CaTaNO2 (P4mm) was studied in WC, where its formation energy equals -2.38 eV/atom.
Ba1 F1 Ni1 P1 (No. 129) was studied in HSE06 hybrid DFT, where its density of states within about 0.2 eV of the Fermi level equals 0.286 states/eV per atom.
Within SCAN+rVV10, Cd2 Pb1 S3 (No. 186) (remark: doubtful) is found to have an electron effective mass of 0.61 m_e.
Within MACE-MPA-0 (machine-learned potential), Ni2 Rh1 Ti1 (No. 139) (under 4.5 GPa) is found to have a volume of 12.6 Å³/atom.
Within N12, ordered Cd0.25Zn0.75Se0.5Te0.5 (No. 160) is found to have a volume of 26.8 Å³/atom.
In3Al2As5 (R3m) (+1.5% uniaxial strain along [0001]) was studied in DFT (PBEsol), where its energy relative to the unstrained cell equals 1.851 meV/atom and its uniaxial stress, positive in tension equals 1.528 GPa.
Within SevenNet-l3i5 (machine-learned potential), Rh1 Ru3 (No. 194) is found to have a volume of 14.0 Å³/atom.
Within r2SCAN-L, BaIr2Cu (R3m) (-2.4% biaxial strain in the (0001) plane) is found to have a volume of 22.1 Å³/atom.
awaruite (Ni3Fe) was studied in EAM (force field), where its lowest optical phonon at the zone centre (negative if imaginary) equals 209.2 cm⁻¹.
Within vdW-DF-cx, zinc silicon nitride (No. 160) is found to have a volume of 10.5 Å³/atom.
Within HSE06 hybrid DFT, Ga3 Sb1 Se4 Te2 (No. 8) is found to have a mean distance from the Sb site to its 4 nearest neighbours of 2.879 Å.
Au3 Pb1 Sr2 (No. 166) was studied in PET-OMat-S (machine-learned potential), where its elastic constant C44 equals 13.43 GPa, its Poisson's ratio (Hill average) equals 0.401, its longitudinal speed of sound in a polycrystal equals 2.488 km/s, its transverse speed of sound in a polycrystal equals 1.010 km/s and its elastic Debye temperature equals 115.1 K.
YScPdCu (F-43m) was studied in HSE06 hybrid DFT, where its elastic constant C44 equals 22.18 GPa, its Poisson's ratio (Hill average) equals 0.364, its longitudinal speed of sound in a polycrystal equals 4.423 km/s, its transverse speed of sound in a polycrystal equals 2.047 km/s and its elastic Debye temperature equals 254.7 K.
Within HSE06 hybrid DFT, Ga1 In2 K3 O6 (No. 12) is found to have a calculated smallest direct gap of 4.149 eV.
Ag5 Ni1 (No. 65) was studied in DFT-LDA, where its density of states within about 0.2 eV of the Fermi level equals 0.399 states/eV per atom.
Within HSE06 hybrid DFT, Hf1 In2 Zn1 (No. 119) is found to have a density of states within about 0.2 eV of the Fermi level of 0.527 states/eV per atom, a mean Fermi velocity of 6.409 10⁵ m/s, a shear modulus (Hill average) of 48.07 GPa, a Young's modulus (Hill average) of 121.7 GPa, an elastic constant C11 of 136.6 GPa and an elastic constant C12 of 85.12 GPa.
O3 Pb1 Zn1 (No. 148) was studied in optB88-vdW, where its volume equals 12.9 Å³/atom.
As1 Ge1 P1 Zn1 (No. 160) was studied in PET-OMat-S (machine-learned potential), where its elastic constant C44 equals 27.99 GPa, its Poisson's ratio (Hill average) equals 0.259, its longitudinal speed of sound in a polycrystal equals 4.794 km/s, its transverse speed of sound in a polycrystal equals 2.733 km/s and its elastic Debye temperature equals 321.9 K.
At2 Cd1 (No. 122) was studied in PET-MAD-S 1.6 (machine-learned potential), where its bulk modulus equals 13 GPa.
Hf2 S1 Se5 Sn1 (No. 156) was studied in rVV10, where its hole mass (harmonic mean over directions) equals 0.292 m_e, its shear modulus (Hill average) equals 20.44 GPa, its Young's modulus (Hill average) equals 51.37 GPa, its elastic constant C11 equals 110.5 GPa and its elastic constant C12 equals 25.75 GPa.
B7PSb6 (I-4m2) was studied in PBEsol+D3 (remark: doubtful: the gap is so narrow that the bands may be crossed or inverted), where its calculated smallest direct gap equals 0.105 eV.
Within HSE06 hybrid DFT, Ba1 Ge1 H1 In1 (No. 156) is found to have a calculated band gap of 0.80 eV.
C1 Ge4 (No. 160) (biaxially strained by +1% in the (0001) plane) was studied in r2SCAN meta-GGA, where its lowest optical phonon at the zone centre (negative if imaginary) equals 54.20 cm⁻¹.
ordered LaYP0.5Sb0.5Bi (No. 10) ((100) biaxial strain, ε_∥ = +2.4%, ε_⊥ = 0) was studied in PET-MAD-S 1.6 (machine-learned potential) (remark: without LO-TO splitting), where its highest zone-center phonon equals 196 cm-1.
B3N2As (P3m1) was studied in r2SCAN meta-GGA, where its formation energy equals -0.18 eV/atom.
Be3ZnS2Se2 (R3m) (-4.5% biaxial strain in the (0001) plane) was studied in r2SCAN meta-GGA (remark: without LO-TO splitting), where its highest zone-center phonon equals 638 cm-1.
Within BEEF-vdW, ordered GaAsS0.5Te2.5 (No. 160) is found to have a volume of 28.0 Å³/atom.
Within HSE06 hybrid DFT, Cu2 Mg1 Se4 Sn1 (No. 82) (+3% shear, axes [110] and [001]) is found to have a calculated band gap of 0.92 eV.
Ag2 Be1 Pb1 Se1 Te3 (No. 1) was studied in PET-OMAD-S (machine-learned potential) (remark: without LO-TO splitting), where its highest zone-center phonon equals 469 cm-1.
Ca2 O6 Sr1 W1 (No. 12) was studied in Hartree-Fock, where its elastic Debye temperature equals 432.5 K.
Bi1 K2 Mg2 Sb1 (No. 99) was studied in HSE06 hybrid DFT, where its calculated smallest direct gap equals 1.442 eV.
Within mBJ, Lu3 O4 S3 Sc1 (No. 38) is found to have a calculated band gap of 3.06 eV.